Compound & Symmetry & Case & Method & Remark & Result & measured \\
\hline
Hf2 S7 Se1 Sn2 & Cm, no. 8 & (001) biaxial strain, ε = +2% & DFT-PBEsol & - & longest distance from Se to its first shell of neighbours 2.720 Å; strain normal to the (001) plane -0.867 % & - \\
O1 Pt1 & P4$_2$/mmc, no. 131 & lattice parameters set to PdO values & AM05 & without LO-TO splitting & highest zone-center phonon frequency 634 cm-1 & unstrained O1 Pt1 (P42/mmc): highest zone-centre phonon 657 cm⁻¹ (B1g, highest of Raman-active modes only, Raman scattering) \\
As1 Cd2 Cl1 & P3m1, no. 156 & [0001] axis strained uniaxially by +1% & PW91 & - & volume 31.2 Å³/atom & - \\
antiperovskite Gd$_3$AlC & - & - & PET-OMat-S (machine-learned potential) & - & formation energy -0.38 eV/atom & - \\